Calculated properties

1. BaSnS3 (space group Cmcm): DFT (PBEsol) computed bandgap 0.00 eV